Computed values

## L12 PtFe3 (Pm-3m), (111) surface, 6.5 Å film
DFT-LDA results
mean density of states in a window of roughly ±0.2 eV centred on EF: 1.410 states/eV per atom
near-EF spin polarization: -61.67 %
largest local spin magnetic moment μ_spin: 2.790 Bohr magnetons

## TiTaC2 (11-20) (#166), 9.3 Å thick film
DFT (PBE) results
mean density of states in a window of roughly ±0.2 eV centred on EF: 0.372 states/eV per atom

## Ti3Cr3S (Cm), (010) surface, 7.6 Å film
DFT (PBE) results
remark: doubtful
mean density of states in a window of roughly ±0.2 eV centred on EF: 1.140 states/eV per atom

## Zr2NbN3 (P-3m1)
DFT (PBE) results
mean density of states in a window of roughly ±0.2 eV centred on EF: 0.370 states/eV per atom

## InSbTe3 (#160), 2D slab, 2L
DFT-LDA results
remark: doubtful
mean density of states in a window of roughly ±0.2 eV centred on EF: 0.122 states/eV per atom

## CaMnSn (P4/nmm), (100) surface, 6.7 Å film
DFT (PBEsol) results
remark: not the ground state
mean density of states in a window of roughly ±0.2 eV centred on EF: 0.802 states/eV per atom
near-EF spin polarization: -16.89 %
largest local spin magnetic moment μ_spin: 3.390 Bohr magnetons

## HfVTe4 (#10), 2D slab, 2L
rev-vdW-DF2 results
mean density of states in a window of roughly ±0.2 eV centred on EF: 0.533 states/eV per atom
near-EF spin polarization: 61.78 %
largest local spin magnetic moment μ_spin: 1.429 Bohr magnetons

## ScBC (11-20) (#194), 4.4 Å thick film
DFT (r2SCAN) results
mean density of states in a window of roughly ±0.2 eV centred on EF: 0.441 states/eV per atom

## zirconium monosilicide, (010)-oriented slab, ~8 Å thick, outermost Si replaced by Al
WC results
mean density of states in a window of roughly ±0.2 eV centred on EF: 0.839 states/eV per atom

## HfVO4, (010)-oriented slab, thickness ≈ 13 Å, indexed as {110} in the underlying tetragonal cell, Se substituted for the outermost O
DFT (PBEsol) results
mean density of states in a window of roughly ±0.2 eV centred on EF: 0.569 states/eV per atom
near-EF spin polarization: 94.59 %
largest local spin magnetic moment μ_spin: 1.081 Bohr magnetons

## Ti2SiGe (#12)
WC results
mean density of states in a window of roughly ±0.2 eV centred on EF: 0.537 states/eV per atom

## MnPdGe (#189)
DFT (r2SCAN) results
mean density of states in a window of roughly ±0.2 eV centred on EF: 0.254 states/eV per atom
near-EF spin polarization: -9.54 %
largest local spin magnetic moment μ_spin: 3.674 Bohr magnetons

## trigonal dititanium carbide (#166)
DFT (PBE) results
mean density of states in a window of roughly ±0.2 eV centred on EF: 0.642 states/eV per atom
avg. Fermi velocity vF: 2.856 10⁵ m/s

## B19 TiPd (Pmma), (100) surface, 11.5 Å film
DFT (r2SCAN) results
mean density of states in a window of roughly ±0.2 eV centred on EF: 1.284 states/eV per atom

## TaSe2 (P63/mmc), sheet, 3 layers
PBE+D3(BJ) results
mean density of states in a window of roughly ±0.2 eV centred on EF: 0.802 states/eV per atom

## TiPtSi2 (100) (#31), 8.0 Å thick film
LDA+SOC results
mean density of states in a window of roughly ±0.2 eV centred on EF: 0.513 states/eV per atom